Simulation summary

According to DFT-HSE06, a substitutional Be impurity at the Hf site in monoclinic hafnia (net spin 0 μB at charge 0 and 1 μB at charge -1, in a metastable form at charge 0) (remark: it has rearranged away from the named sites; the same atoms are lower as another defect; one charge is never the lowest (negative U); such values missed their lab check) has an effective phonon energy (charge 0, along the 0/-1 configuration coordinate) of 48 meV and an effective phonon energy (charge -1, along the 0/-1 configuration coordinate) of 32 meV.